PBE0@PBE gives tin disulfide (SnS2) in I-42d (strained +2.4% in shear between [001] and [110]) a calculated band gap of 3.22 eV. Measurements on SnS2 (P-3m1) find a band gap of 2.1 eV (n-type).